formula, space group, system, method, theoretical band gap [eV], measured
tetragonal Se4TeZn5, I-4m2, (100) plane strained biaxially by -1%, r2SCAN+D4, 1.61, -
triclinic AsCa4P11, P1, (100) plane strained biaxially by +2%, r2SCAN meta-GGA, 1.33, -
rhombohedral Cd5Mg2STe6, R3m, (0001) plane strained biaxially by -1.2%, HSE06 hybrid DFT, 1.26, -
monoclinic CoIrSb2Te2, P21, -, r2SCAN meta-GGA, 0.55, -
monoclinic Mg2TiO4 (dimagnesium titanate), C2/m, at the lattice parameters of Mg2HfO4, RS-DDH, 4.83, -
orthorhombic C4Ti3V, Cmmm, -, HISS, 0.00, -
cubic Cu4Mg3Zr, Im-3m, -, HISS+SOC, 0.00, -
hexagonal O9Sr4Ta2, P63/m, at the lattice parameters of Ca4Ta2O9, r2SCANh+SOC, 5.86, unstrained O9Sr4Ta2 (cubic): band gap = 4.81 eV (powder)
Hf4NiAl, I422, -, HSE06 hybrid DFT, 0.00, -
trigonal CaCsI6La, P312, -, DSH, 6.10, -
cubic Co3Te4V, P-43m, -, rMGGAC, 0.00, -
tetragonal CoNiZr4, I422, -, HLE17, 0.00, -
tetragonal Al4CuRh2, P4/mmm, -, PBEsol+SOC, 0.00, -
tetragonal CdMgPbSe4Zn, I-4, -, HSE06 hybrid DFT, 1.94, -
tetragonal CuNi2Pt, P4/mmm, -, WC, 0.00, -
InAl4P4As, R3m, -, BEEF-vdW, 1.48, -